Task: estimate the PBEsol result for the YTi3TaN5 (102) surface (Pmmn, No. 59).
Answer: surface energy 1.7 J/m²

Q: What does r²SCAN+rVV10, against HSE06's band edges give for interstitial H in AgAu2TaTe4 (Pma2)?
A: The depth ΔE of the deepest defect level from the closer of Ec and Ev is 0.29 eV, the donor ionisation energy (EC − ED) is 1.44 eV, the acceptor ionisation energy (EA − EV) is 0.29 eV and the H⁺ interstitial formation energy at the valence band edge is 1.41 eV.